| Formula | Case | Theory | Result |
|---|---|---|---|
| gaseous Zn(nacnac)2 | nacnac: N,N'-dimethyl-2,4-pentanediiminato | PBE0-D3(BJ) | distance from the central Zn to the ligand N atom 1.974 Å; intrinsic atomic orbital charge on the central Zn 1.46 e; net Bader charge on the Zn center 1.21 e |
| transition state of the gas-phase ligand exchange SiH3N(CH3)2 + Zn(C2H5)2 → SiH3CH2CH3 + Zn(N(CH3)2)(C2H5) | along the singlet reaction coordinate | ωB97X-D3(BJ) | Zn···N separation in the nascent bond 2.01 Å; MBO(Zn···N) for the bond being formed 0.46 |
| gaseous Zn(NMe2)⁻ | singlet, anion of: (dimethylamido)zinc | ωB97X-D3(BJ) | Zn–N distance 2.026 Å |
| gaseous Zn(hmds)2 | hmds: bis(trimethylsilyl)amido | PBE0-D3(BJ) | distance from the central Zn to the ligand N atom 1.811 Å; intrinsic atomic orbital charge on the central Zn 1.37 e; net Bader charge on the Zn center 1.10 e |
| gaseous Zn(NCO) | name: (isocyanato)zinc | ωB97X-D3(BJ) | Zn–N distance 1.857 Å |
| gaseous Zn(NEt2)⁻ | singlet, anion of: (diethylamido)zinc | ωB97X-D3(BJ) | Zn–N distance 2.059 Å |
| gaseous Zn(NH2) | name: amidozinc | ωB97X-D3(BJ) | Zn–N distance 1.881 Å |